Formula & Space group & System & Method & Result \\
\hline
ordered Mg$_{0.6}$Zn$_{0.4}$ & Immm, orthorhombic & - & PBEsol & Debye temperature from elastic wave velocities 343.7 K \\
CeY3Rh4P4 & C2 & - & r2SCAN & Y–neighbour distance averaged over the 12 closest atoms 3.058 angstrom; Ce–neighbour distance averaged over the 12 closest atoms 3.062 angstrom \\
CaMgCu & P4/nmm, tetragonal & - & PET-MAD-S 1.6 (machine-learned potential) & Hill-averaged shear modulus G$_{H}$ 22.19 GPa; Hill Young's modulus E$_{H}$ 56.32 GPa; elastic tensor component C$_{11}$ 60.13 GPa; elastic tensor component C$_{12}$ 34.25 GPa; elastic tensor component C$_{13}$ 29.99 GPa; elastic tensor component C$_{33}$ 57.45 GPa \\
BiNbO4 & C2/c & W substituting for Nb, 1 in 4 & rMS-RPBEl & net spin magnetization integrated over the cell 0.999 μB; largest on-site spin moment 0.656 μB \\